First-principles data

compound & system & method & remark & result \\
\hline
the gas-phase reaction Ti(NMe2)4(OH2) → Ti(NMe2)4 + H2O & - & ωB97M(2)//PBE0-D3(BJ) & not checked against measurements; a ligand is only loosely held & BDE at 298 K 20.4 kJ/mol \\
gas-phase reaction Bi(SMe)3 → Bi(SMe)2 + SMe & - & ωB97M(2)//PBE0-D3(BJ) & not checked against measurements & BDE at 298 K 213.4 kJ/mol \\
gas-phase reaction Sb(NCO)3 → Sb(NCO)2 + NCO & - & PBE0-D3(BJ) & not checked against measurements & BDE at 298 K 326.1 kJ/mol; entropy of reaction, ΔS_rxn (T = 298 K, P = 1 bar) 159 J/(mol K) \\
gas-phase reaction Ti(SMe)4 → Ti(SMe)3 + SMe & - & ωB97M(2)//PBE0-D3(BJ) & not checked against measurements & BDE at 298 K 305.2 kJ/mol \\
gas-phase reaction Al(vinyl)Cl2 → AlCl2 + vinyl & - & r²SCAN-D4//PBE0-D3(BJ) & not checked against measurements & BDE at 298 K 353.8 kJ/mol \\
gas-phase reaction GaF3(C2H4) → GaF3 + C2H4 & - & CCSD(T)//PBE0-D3(BJ) & - & BDE at 298 K 65.8 kJ/mol \\
gas-phase reaction TaF4Cl → TaF4 + Cl & - & r²SCAN-D4//PBE0-D3(BJ) & - & BDE at 298 K 424.0 kJ/mol \\
gas-phase reaction ZrH → Zr + H & - & PBE0-D3(BJ) & not checked against measurements; spin-orbit coupling is treated only roughly; a ground state's spin is unsure & BDE at 298 K 275.5 kJ/mol; entropy of reaction, ΔS_rxn (T = 298 K, P = 1 bar) 80 J/(mol K) \\
gas-phase reaction Mo(O)Me4 → Mo(O)Me3 + Me & - & ωB97M-V//PBE0-D3(BJ) & - & BDE at 298 K 131.0 kJ/mol; ΔGr at 298 K and 1 bar 77 kJ/mol; ΔGr at 500 K and 1 bar 41 kJ/mol; ΔGr at 700 K and 1 bar 5 kJ/mol \\
gas-phase reaction SnCl(NH2)3 → SnCl(NH2)2 + NH2 & - & r²SCAN-D4//PBE0-D3(BJ) & not checked against measurements & BDE at 298 K 273.9 kJ/mol \\
gas-phase reaction MgCp2(NCMe) → MgCp2 + MeCN & NCMe: acetonitrile & CCSD(T)//PBE0-D3(BJ) & not checked against measurements & BDE at 298 K 16.9 kJ/mol \\
gas-phase reaction TeMe(hmds) → TeMe + hmds & hmds: bis(trimethylsilyl)amido & ωB97M(2)//PBE0-D3(BJ) & not checked against measurements; spin-orbit coupling is treated only roughly & BDE at 298 K 250.1 kJ/mol \\
the gas-phase reaction La(NHtBu)3 → La(NHtBu)2 + NHtBu & - & r²SCAN-D4//PBE0-D3(BJ) & not checked against measurements & BDE at 298 K 347.2 kJ/mol \\
gas-phase reaction BMe2(vinyl) → BMe2 + vinyl & - & ωB97M-V//PBE0-D3(BJ) & not checked against measurements & BDE at 298 K 481.4 kJ/mol; ΔGr at 298 K and 1 bar 427 kJ/mol; ΔGr at 500 K and 1 bar 389 kJ/mol; ΔGr at 700 K and 1 bar 351 kJ/mol \\
gas-phase reaction Y(OMe)3 → Y(OMe)2 + OMe & - & ωB97M-V//PBE0-D3(BJ) & not checked against measurements & BDE at 298 K 460.0 kJ/mol; ΔGr at 298 K and 1 bar 418 kJ/mol; ΔGr at 500 K and 1 bar 387 kJ/mol; ΔGr at 700 K and 1 bar 356 kJ/mol \\
gas-phase reaction ZrF → Zr + F & - & ωB97M-V//PBE0-D3(BJ) & not checked against measurements; a ground state's spin is unsure; spin-orbit coupling is treated only roughly & BDE at 298 K 615.1 kJ/mol; ΔGr at 298 K and 1 bar 585 kJ/mol; ΔGr at 500 K and 1 bar 564 kJ/mol; ΔGr at 700 K and 1 bar 542 kJ/mol \\